Simulation summary

DD-r²SCANH run on CsClF (space group I4/mmm) finished: calculated smallest direct gap = 7.316 eV
HISS run on Sn2Si3 (space group Imm2), at 1.5 GPa (remark: doubtful) finished: calculated smallest direct gap = 0.350 eV